First-principles data

| Compound | Method | Shortest adsorbate-to-substrate Mo–Si bond distance [angstrom] | Shortest Mo_ads–Mo_surf distance [angstrom] | Shortest adsorbate-to-substrate Cl–Si bond distance [angstrom] | Shortest adsorbate-to-substrate Cl–Mo bond distance [angstrom] | Shortest adsorbate-to-substrate O–Mo bond distance [angstrom] | Length of the longest Mo-Cl bond within the adsorbed species [angstrom] |
|---|---|---|---|---|---|---|---|
| Mo(OH)Cl4 on a tetragonal MoSi2(110) surface terminated by both Mo and Si atoms | rev-vdW-DF2 | 2.52 | 3.00 | 2.69 | 2.47 | 2.09 | 2.55 |